First-principles data

At the r2SCAN+rVV10 level, the 8-formula-unit SrTiO3 perovskite supercell with 4 Ba substituted for Sr (one quasi-random cell, (110) film at 0% biaxial strain, space group Cc) (remark: not checked against measurements; for one orientation of the dopants) shows a mean Sr–X distance (X = bonded atom) of 2.764 Å, a shortest nearest-neighbour bond length at Sr sites of 2.677 Å, an effective CN of Sr atoms of 11.8, a greatest distance of any Sr atom from its ideal site of 0.11 Å, a mean Ba–X distance (X = bonded atom) of 2.814 Å and a shortest nearest-neighbour bond length at Ba sites of 2.743 Å.